Calculated properties

Compound & Symmetry & Case & Theory & Remark & Result \\
\hline
TiCo5As & P4/mmm & - & r²SCAN & doubtful & DOS within ~0.2 eV of EF 0.810 states/eV per atom; spin polarization near the Fermi level -79.60 %; maximum spin magnetic moment on a single atom 1.495 μB \\
TaSn2S2Se4 & #12 & under +2.25% shear between [010] and [100] & r2SCAN+D3(BJ) & - & DOS within ~0.2 eV of EF 0.184 states/eV per atom; ΔE vs. the undeformed cell 0.802 meV/atom; shearing stress (τ) 0.468 GPa \\
U2W & I4/mmm & - & HSE03 & - & DOS within ~0.2 eV of EF 1.641 states/eV per atom; mean magnitude of the group velocity on the Fermi surface 2.900 10⁵ m/s \\
SnPtS2Te2 & #10 & (001) plane strained biaxially by +1.2% & LDA & - & DOS within ~0.2 eV of EF 0.279 states/eV per atom; ΔE vs. the undeformed cell 1.385 meV/atom; half-trace of the in-plane stress tensor (compression negative) 0.964 GPa \\
Hg4Ag5 & #139 & fixed Au4Ag5 cell & GGA-PBEsol & - & DOS within ~0.2 eV of EF 0.260 states/eV per atom \\
gallium monoselenide & #139 & - & HSE & - & DOS within ~0.2 eV of EF 0.056 states/eV per atom \\
β-zirconium monosilicide & - & under uniaxial strain of +0.75% in the [100] direction & r2SCAN-L & - & DOS within ~0.2 eV of EF 0.271 states/eV per atom; mean magnitude of the group velocity on the Fermi surface 4.708 10⁵ m/s; ΔE vs. the undeformed cell 0.483 meV/atom; applied uniaxial stress (σ > 0 for tension) 1.267 GPa \\
Hf5Te4 & I4/m & +1% biaxial strain in the (001) plane & LDA & - & DOS within ~0.2 eV of EF 0.544 states/eV per atom \\
YIr2B2 & #70 & - & GGA-PBEsol & - & DOS within ~0.2 eV of EF 0.467 states/eV per atom \\
Nb4CrCuB4 & #83 & - & PBEsol+SOC & - & DOS within ~0.2 eV of EF 0.245 states/eV per atom \\
β-MoB & Cmcm & +1.6% uniaxial strain along [010] & LDA & doubtful: the k-mesh, or the interpolation on it, may be too coarse & DOS within ~0.2 eV of EF 0.470 states/eV per atom; mean magnitude of the group velocity on the Fermi surface 5.697 10⁵ m/s \\
MoVS2Se2 & #187 & - & optB88-vdW & - & DOS within ~0.2 eV of EF 0.388 states/eV per atom; spin polarization near the Fermi level -46.92 %; maximum spin magnetic moment on a single atom 0.698 μB \\
LaIrAs & I41md & -1.5% uniaxial strain along [100] & LAK & doubtful: the average over energy may be far from the value at the Fermi level itself, and can even change the other way & DOS within ~0.2 eV of EF 0.508 states/eV per atom \\
CaMg2Ru & Cmcm & - & HSE & - & DOS within ~0.2 eV of EF 0.379 states/eV per atom \\
Sc2InAuSe4 & #10 & - & GGA-PBEsol & - & DOS within ~0.2 eV of EF 0.132 states/eV per atom \\
Ba2CuCl6 & #139 & - & rVV10 & - & DOS within ~0.2 eV of EF 0.340 states/eV per atom \\
ZnInGeAs3 & #8 & (001) plane strained biaxially by +1.5% & optB88-vdW & - & DOS within ~0.2 eV of EF 0.038 states/eV per atom \\
TiPt2S2Se4 & P3m1 & - & GFN1-xTB (tight binding) & doubtful: it relaxed to a cell whose proportions differ from the given one's by over 8% & DOS within ~0.2 eV of EF 1.112 states/eV per atom \\
InGaAl2Sb4 & #16 & under +1.12% shear between [010] and [100] & r²SCAN & - & DOS within ~0.2 eV of EF 0.344 states/eV per atom; ΔE vs. the undeformed cell 0.345 meV/atom; shearing stress (τ) 0.371 GPa \\
MgLaNi2Sn2 & #164 & - & GGA-PBEsol & - & DOS within ~0.2 eV of EF 0.647 states/eV per atom \\
SrHg2Ga2 & #129 & - & r²SCAN & doubtful & DOS within ~0.2 eV of EF 0.323 states/eV per atom \\
CaLi & #221 & - & rSCAN & - & DOS within ~0.2 eV of EF 0.857 states/eV per atom; mean magnitude of the group velocity on the Fermi surface 5.997 10⁵ m/s \\
Y2W & #139 & - & r²SCAN & - & DOS within ~0.2 eV of EF 1.451 states/eV per atom; mean magnitude of the group velocity on the Fermi surface 3.386 10⁵ m/s \\
PbGeSi3 & #12 & - & revTPSS & - & DOS within ~0.2 eV of EF 0.056 states/eV per atom \\
ScPt5 & P6/mmm & - & r²SCAN & - & DOS within ~0.2 eV of EF 0.732 states/eV per atom \\
Ca3RhO6 & Fm-3m & - & GGA-PBEsol & doubtful: two programs disagree under PBEsol & DOS within ~0.2 eV of EF 0.704 states/eV per atom \\
TiSnTaS6 & #156 & under uniaxial strain of +1% in the [11-20] direction, other dimensions fixed & rVV10 & - & DOS within ~0.2 eV of EF 0.351 states/eV per atom; ΔE vs. the undeformed cell 0.914 meV/atom; applied uniaxial stress (σ > 0 for tension) 1.339 GPa \\
VCuIn2 & P4/mmm & - & GGA-PBEsol & - & DOS within ~0.2 eV of EF 0.585 states/eV per atom; mean magnitude of the group velocity on the Fermi surface 2.883 10⁵ m/s; Hill-averaged shear modulus GH 57.16 GPa; aggregate Young's modulus Y (VRH) 147.8 GPa; c11 187.0 GPa; c12 73.26 GPa \\
Fe2PtCo2NiGa2 & #115 & - & vdW-DF-cx & - & DOS within ~0.2 eV of EF 0.598 states/eV per atom; spin polarization near the Fermi level -49.72 %; maximum spin magnetic moment on a single atom 2.751 μB \\
3R-tantalum disulphide & - & under uniaxial strain of +1% in the [1-100] direction, other dimensions fixed & vdW-DF-C09 & - & DOS within ~0.2 eV of EF 0.798 states/eV per atom; mean magnitude of the group velocity on the Fermi surface 2.562 10⁵ m/s \\
Ta3CrW2C3 & #156 & fixed Ta3NbW2C3 cell & GGA-PBEsol & - & DOS within ~0.2 eV of EF 0.431 states/eV per atom; Hill-averaged shear modulus GH 129.4 GPa; aggregate Young's modulus Y (VRH) 324.2 GPa; c11 432.4 GPa; c12 123.3 GPa; c13 118.8 GPa \\
LaScP2 & #166 & - & PBEsol+SOC & - & DOS within ~0.2 eV of EF 0.147 states/eV per atom \\